First-principles data

crystal, space group, method, volume per atom [Å^3/atom]
rhombohedral ScLiTe2, R-3m, r2SCAN+rVV10, 25.8